DFT results

- Ca4P2O in No. 139: DFT (PBE) total magnetic moment per atom 0.0 Bohr magnetons per atom
- FeCoBa2O6 in No. 164: r2SCAN+U total magnetic moment per atom 0.0 Bohr magnetons per atom
- PtS2 (platinum(IV) sulfide) in No. 186: optB86b-vdW total magnetic moment per atom 0.0 Bohr magnetons per atom
- Ru2LaP2 in No. 139: DFT (PBEsol) total magnetic moment per atom 0.0 Bohr magnetons per atom
- Fe2KCsO4 in No. 4: DFT (r2SCAN) total magnetic moment per atom 0.0 Bohr magnetons per atom
- CuHgPS4 in I-4: DFT (r2SCAN) total magnetic moment per atom 0.0 Bohr magnetons per atom
- LiBiS2 in R-3m: DFT (PBE) total magnetic moment per atom 0.0 Bohr magnetons per atom
- TiMn6Ge6 in Immm: DFT (PBE) total magnetic moment per atom 0.9 Bohr magnetons per atom
- rock-salt calcium telluride: r2SCAN+rVV10 total magnetic moment per atom 0.0 Bohr magnetons per atom
- InAu2Na2 in No. 164: DFT (r2SCAN) total magnetic moment per atom 0.0 Bohr magnetons per atom
- Au3Rb3As2 in No. 166: DFT (PBE) total magnetic moment per atom 0.0 Bohr magnetons per atom
- AlScMg2Te5 in No. 156: r2SCAN+rVV10 total magnetic moment per atom 0.0 Bohr magnetons per atom
- SnAu2Th2 in No. 65: DFT (r2SCAN) total magnetic moment per atom 0.0 Bohr magnetons per atom
- Cu2MnSrAs2 in No. 129: DFT (r2SCAN) total magnetic moment per atom 0.0 Bohr magnetons per atom
- AlCsGe3O8 in No. 84: r2SCAN+rVV10 total magnetic moment per atom 0.0 Bohr magnetons per atom
- V5F12 in No. 12: r2SCAN+U (remark: the magnetic order is undecided) total magnetic moment per atom 0.4 Bohr magnetons per atom
- Sr2CdPb in Fm-3m: DFT (r2SCAN) total magnetic moment per atom 0.0 Bohr magnetons per atom
- Li2SiTeO6 in No. 146: r2SCAN+rVV10 total magnetic moment per atom 0.0 Bohr magnetons per atom
- AlInCl4 in No. 14: r2SCAN+rVV10 total magnetic moment per atom 0.0 Bohr magnetons per atom
- Zr5Pt3Cu in P63/mcm: DFT (r2SCAN) (remark: the magnetic order is undecided) total magnetic moment per atom 0.0 Bohr magnetons per atom
- VCuRb2Se4 in No. 70: DFT (PBE) total magnetic moment per atom 0.0 Bohr magnetons per atom
- Fe3LaGe in No. 8: DFT (r2SCAN) (remark: the magnetic order is undecided) total magnetic moment per atom 1.5 Bohr magnetons per atom
- VTiF6 in No. 14: r2SCAN+U total magnetic moment per atom 0.4 Bohr magnetons per atom
- Fe4Mn2Cs3As6 in No. 71: DFT (r2SCAN) total magnetic moment per atom 0.0 Bohr magnetons per atom